{"formula": "Y atom occupying an Cu site in amorphous Cu50Ta50", "case": "site average", "xc": "RPBE on r2SCAN geometries", "remark": "the same calculation in r2SCAN missed its lab check; a learned potential made the glass; only 1 site gave a value; sites were chosen for an easy hop of the host's atom", "ΔQ relative to Cu self-diffusion (ΔE_m − E_b, vacancy mechanism, E_b > 0 for attraction) [eV]": -0.59}
{"formula": "Re atom occupying an Cu site in amorphous Cu50Ta50", "case": "site average", "xc": "PBEsol on r2SCAN geometries", "remark": "the same calculation in r2SCAN missed its lab check; a learned potential made the glass; only 2 sites gave a value; sites were chosen for an easy hop of the host's atom", "ΔQ relative to Cu self-diffusion (ΔE_m − E_b, vacancy mechanism, E_b > 0 for attraction) [eV]": -0.03}